PET-OMat-S (machine-learned potential) run on RuRh (R3̄m), (112̄0) in-plane biaxial strain of -0.75% finished: strain energy per atom = 2.890 meV atom⁻¹, average in-plane stress (tensile positive) = -4.487 GPa